* Sc$_2$Co$_6$B (space group #225): BEEF-vdW density of states within about 0.4 eV of the Fermi energy 1.193 states/eV per atom
* Mg$_6$CuGaO$_8$ (space group #123), neutral copper-on-magnesium antisite defect (Cu$_\text{Mg}$) (site 1 of 3), 32-atom cell: MS-B86bl density of states within about 0.4 eV of the Fermi energy 0.175 states/eV per atom
* MoWNi$_6$Ga$_4$ (space group #139): PBEsol density of states within about 0.4 eV of the Fermi energy 0.662 states/eV per atom, enthalpy of mixing ΔH$_{mix}$ from the P4/mmm end members WNi$_3$Ga$_2$ and MoNi$_3$Ga$_2$ -1.651 meV/atom
* Hf4CuZn3 (space group P4/mmm), neutral Hf-on-Cu antisite, 32-atom cell: r2SCAN density of states within about 0.4 eV of the Fermi energy 0.716 states/eV per atom
* MgCu9Sn2 (space group R-3m), Zn substituting for Cu (site 1 of 3), 11.1% Zn: optB88-vdW density of states within about 0.4 eV of the Fermi energy 0.305 states/eV per atom
* PdNiGe (space group #129), gold substituting for palladium (Au$_\text{Pd}$), 25% Au: r2SCAN density of states within about 0.4 eV of the Fermi energy 0.378 states/eV per atom
* Mn$_4$Co$_8$Ga$_3$Al (space group #166): r2SCAN density of states within about 0.4 eV of the Fermi energy 0.765 states/eV per atom, spin polarization P close to the Fermi level 12.90 %, largest local magnetic moment (spin contribution) 3.013 Bohr magnetons
* LaCu$_4$Ga$_6$ (space group #187), neutral gallium vacancy (V$_\text{Ga}$) (12-fold site), 33-atom cell: HSE06 density of states within about 0.4 eV of the Fermi energy 0.245 states/eV per atom
* Ba$_2$Sr$_3$Ca$_4$ (space group #12), neutral calcium vacancy (V$_\text{Ca}$) (next to 2 Ba, 4 Ca and 6 Sr), 36-atom cell: optPBE-vdW density of states within about 0.4 eV of the Fermi energy 1.476 states/eV per atom
* ordered Ba$_{0.5}$Sr$_{0.25}$Ca$_{0.25}$ (space group #216), zirconium substituting for calcium (Zr$_\text{Ca}$), 1 in 8: r2SCAN density of states within about 0.4 eV of the Fermi energy 1.411 states/eV per atom
* CoNiGe (space group #26): HSE06 density of states within about 0.4 eV of the Fermi energy 0.418 states/eV per atom
* Ti$_3$Ga$_2$N (space group #213), neutral gallium vacancy (V$_\text{Ga}$), 24-atom cell: MN15-L density of states within about 0.4 eV of the Fermi energy 0.777 states/eV per atom